Computed values

| crystal | symmetry | case | theory | remark | result | measured |
|---|---|---|---|---|---|---|
| SrCl4 | P-1, no. 2 | - | MACE-MPA-0 (machine-learned potential) | - | VRH shear modulus G 6.59 GPa; E_VRH 17.20 GPa; Hill-averaged Poisson ratio 0.306; polycrystalline longitudinal sound velocity 3.200 km/s; transverse sound velocity vt of the polycrystalline aggregate 1.692 km/s; θD from the mean sound velocity 175.3 K | - |
| Ni5Cu6 | C2/m, no. 12 | - | WC | - | D(E) averaged from about 0.4 eV below to about 0.4 eV above EF 1.242 states/eV per atom | - |
| L12 CoPt3 | - | point defect Ga_Pt, on 1 of 24 sublattice sites | PBEsol | - | D(E) averaged from about 0.4 eV below to about 0.4 eV above EF 1.269 states/eV per atom; spin polarisation near the Fermi level -45.93 %; maximum site-projected spin moment 1.921 μB | - |
| HfNbCSn | - | (10-10) thin film, ca. 8 Å thick, outermost tin exchanged for aluminum | PBEsol | - | WF 3.85 eV | - |
| Pd2Al | Pnma, no. 62 | point defect Ga_Pd (site 2 of 2), on 1 of 16 sublattice sites | vdW-DF2 | doubtful: it includes the strain energy of another functional's geometry | substitutional energy 0.79 eV | - |
| BaIr | P6_3/mmc, no. 194 | point defect V_Ba^{×}, supercell of 32 atoms, under barium-rich conditions | PET-OMat-S (machine-learned potential) | - | defect formation enthalpy ΔHf 2.65 eV | - |
| HfPtSe2Te2 | Cm, no. 8 | 2D slab, layer count 1 | HSE06+D3(BJ) | doubtful | electron affinity 4.53 eV | - |
| Rb3Na2AuSb2 | R-3m, no. 166 | point defect Sn_Sb, on 1 of 8 sublattice sites | mBEEF | - | net magnetic moment of the simulation cell (spin only) 1 μB; maximum site-projected spin moment 0.248 μB | - |
| chalcopyrite CdSnAs2 | I-42d | - | MACE-MPA-0 (machine-learned potential) | - | formation enthalpy -0.13 eV per atom | formation enthalpy = -60.7 kJ/mol |
| Ir6NiGa5 | - | (001) thin film, parent-cubic {110} orientation, thickness of about 13 Å, with replacement of the outermost gallium by aluminum | PBEsol | - | D(E) averaged from about 0.2 eV below to about 0.2 eV above EF 0.644 states/eV per atom; spin polarisation near the Fermi level -8.45 %; maximum site-projected spin moment 0.370 μB | - |
| Sc6GeTe5 | C2/m | (010) surface, 6.1 Å film | PBEsol | - | D(E) averaged from about 0.2 eV below to about 0.2 eV above EF 0.592 states/eV per atom | - |
| Pt7Ag2(0001) | P-31m, no. 162 | 20.7 Å thick film | PET-MAD-S 1.6 (machine-learned potential) | - | specific surface energy 1.42 J m-2 | - |
| ScSbSeTe2 | P1, no. 1 | - | TASK | - | calculated largest energy gap near the Fermi level 0.869 eV; calculated energy of the lowest unoccupied state relative to the highest occupied state 0.869 eV | - |
| Au4CuGa | - | (010) thin film, ~11 Å slab cut parallel to {001} of the tetragonal parent structure, with Pt occupying the outermost Au sites | r²SCAN | - | D(E) averaged from about 0.2 eV below to about 0.2 eV above EF 0.315 states/eV per atom | - |
| K5AuCl4 | C2/m, no. 12 | - | r²SCAN | - | calculated largest energy gap near the Fermi level 3.757 eV; calculated energy of the lowest unoccupied state relative to the highest occupied state 3.757 eV | - |
| CuPt2NiAl4 | Pmmm, no. 47 | - | PBEsol | - | formation enthalpy -0.70 eV per atom | - |
| KTaO3 | C2/c, no. 15 | point defect Ca_K, on 1 of 8 sublattice sites | PBEsol | - | net magnetic moment of the simulation cell (spin only) 1 μB; maximum site-projected spin moment 0.183 μB | - |
| SrMn2F6 | C2/m, no. 12 | point defect Au_Mn, on 1 of 8 sublattice sites | r²SCAN | not the ground state | calculated largest energy gap near the Fermi level 2.028 eV; calculated energy of the lowest unoccupied state relative to the highest occupied state 0.000 eV | - |
| MgCdIn4O8 | R3m, no. 160 | point defect V_In^{×} (4-fold site), 28-atom supercell | HSE06 | - | calculated energy of the lowest unoccupied state relative to the highest occupied state 0.000 eV; net magnetic moment of the simulation cell (spin only) 3 μB; maximum site-projected spin moment 0.612 μB | - |
| Ca2Pd9Sb4 | P-3m1, no. 164 | - | PET-MAD-S 1.6 (machine-learned potential) | - | bulk modulus 97 GPa | - |
| Cd3Zn3S2Se4 | Pm, no. 6 | - | HSE06 | - | calculated energy of the lowest unoccupied state relative to the highest occupied state 1.756 eV | - |
| CdSnAsP | I2_12_12_1, no. 24 | - | HSE06 | doubtful | calculated VBM–CBM gap 0.30 eV | - |
| Zr2Fe3Si(10-10) | P6_3/mmc, no. 194 | 12.8 Å thick film | PBEsol | - | D(E) averaged from about 0.2 eV below to about 0.2 eV above EF 0.769 states/eV per atom; spin polarisation near the Fermi level -16.47 %; maximum site-projected spin moment 2.135 μB | - |
| InAl2BP4 | R3m, no. 160 | point defect V_B^{×}, 32-atom supercell, elemental reference states | PBEsol | doubtful | defect formation enthalpy ΔHf 1.00 eV | - |